GGA-PBEsol gives AlB3SbAs3 (#8) an excess enthalpy over a mechanical mixture of Cm AlB3As4 and Cm AlB3Sb4 of 55.68 meV atom⁻¹.
r²SCAN gives AlB3Sb2As2 (Cm) an excess enthalpy over a mechanical mixture of Cm AlB3As4 and Cm AlB3Sb4 of 92.56 meV atom⁻¹.